{"compound": "S4 Se4 Sn3 Ti1", "space_group": "C2/m, No. 12", "method": "SevenNet-l3i5 (machine-learned potential)", "lowest optical phonon at the zone centre (negative if imaginary) [cm⁻¹]": 39.50}
{"compound": "NaTaN2", "space_group": "R-3m", "system": "on the lattice of CuTaN2", "method": "PBE", "hole mass (harmonic mean over directions) [m_e]": 0.876}
{"compound": "S1 Se1 W1", "space_group": "P3m1, No. 156", "system": "ε_biax = +2.4% in the (0001) plane", "method": "GFN1-xTB (tight binding)", "mean electron effective mass [electron masses]": 0.62}
{"compound": "Al3 As2 In3 N4", "space_group": "P3m1, No. 156", "system": "ε_biax = -0.75% in the (0001) plane", "method": "PBEsol", "volume [Å³ per atom]": 16.6}